First-principles data

LiCuSe (F4̄3m, #216) was studied in DFT (r2SCAN), where its volume equals 16.3 Å3/atom.